Computed values

| Compound | Symmetry | Theory | Remark | Heat of formation [eV atom⁻¹] | measured |
|---|---|---|---|---|---|
| trigonal InAlAsBi | P3m1 | MACE-MPA-0 (machine-learned potential) | - | -0.05 | - |
| L12 Ni₃Pd | Pm-3m | PET-OMat-S (machine-learned potential) | - | 0.03 | - |
| TiTaCSi | R3m | WC | doubtful: it includes the strain energy of another functional's geometry | -0.66 | - |
| monoclinic BaCaSn₂O₆ | Pm | PBE | doubtful: it includes the strain energy of another functional's geometry | -2.12 | - |
| rhombohedral CdZnTe₂ | R3m | LDA | doubtful: it includes the strain energy of another functional's geometry | -0.35 | - |
| monoclinic SnGeSiN₄ | Cm | optB88-vdW | - | -0.13 | - |
| Au8WSSe6 | P3m1 | LDA | doubtful: it includes the strain energy of another functional's geometry | 0.56 | - |
| monoclinic MgCdCu₄Si₂Se₈ | Pm | PBEsol | - | -0.44 | - |
| trigonal Mg₃P₂ | P-3m1 | r²SCAN | - | -0.78 | Mg3P2 (Ia-3): formation enthalpy -464.6 kJ/mol (298 K, relative to white phosphorus) |
| Fe3Co3PtNi5 | Pm | PBEsol | - | -0.08 | - |
| Mg3F2Br4 | I4/mmm | PBEsol | doubtful: it includes the strain energy of another functional's geometry | -2.11 | - |
| orthorhombic SrPbNd₄O₈ | Amm2 | PBE | - | -2.87 | - |
| tetragonal LuNi₄P₂ | P4₂/mnm | PBEsol | - | -0.91 | - |
| rhombohedral MgGa₂O₄ | R3m | PBEsol+D3 | doubtful: it includes the strain energy of another functional's geometry | -2.31 | - |
| trigonal MoSiC₂ | P3m1 | LDA | doubtful: it includes the strain energy of another functional's geometry | 0.22 | - |
| hexagonal FeCuZn₄ | P6/mmm | SevenNet-0 (machine-learned potential) | - | 0.03 | - |
| HfZr3S8 | Pmmm | PBEsol | doubtful: it includes the strain energy of another functional's geometry | -1.34 | - |
| tetragonal Ca₂Pb₃Sn₃ | P-4m2 | PET-MAD-S 1.6 (machine-learned potential) | - | -0.37 | - |
| orthorhombic ZrW₂TiSi₄ | Pmm2 | LAK | doubtful: it includes the strain energy of another functional's geometry | -0.09 | - |
| monoclinic CdAlS₂Cl | P2/m | LDA | - | -0.86 | - |
| W2GeSiO8 | I-4 | PBEsol | - | -1.89 | - |
| wurtzite InAs | - | PET-OMat-S (machine-learned potential) | - | -0.23 | InAs (F-43m): formation enthalpy -0.304 eV/atom (298 K) |
| monoclinic InSb₃Se₃Te₃ | Cm | PET-MAD-S 1.6 (machine-learned potential) | doubtful: it includes the strain energy of another functional's geometry | -0.19 | - |
| monoclinic MgZn₃S₄ | Cm | SevenNet-l3i5+D3(BJ) (machine-learned potential) | - | -1.02 | - |
| monoclinic Co₄HfZrSi₄ | C2/m | PBEsol | - | -0.87 | - |
| MgZr2O5 | Cmcm | r²SCAN | doubtful: it includes the strain energy of another functional's geometry | -3.56 | - |
| orthorhombic PtNi₂ | Cmcm | MACE-MPA-0 (machine-learned potential) | - | -0.07 | - |
| hexagonal Mo₃NbS₈ | P-6m2 | r2SCAN+D3(BJ) | - | -1.09 | - |
| DyNiSb | F-43m | PET-OMat-S (machine-learned potential) | - | -0.90 | - |
| cubic Ba₃GeS₄ | Pm-3m | r²SCAN | doubtful: it includes the strain energy of another functional's geometry | -1.67 | - |
| orthorhombic Na₄CuVO₅ | Cmcm | PBE+U | - | -1.87 | - |
| In3GaN3As | P3m1 | PET-OMAD-S (machine-learned potential) | - | 0.06 | - |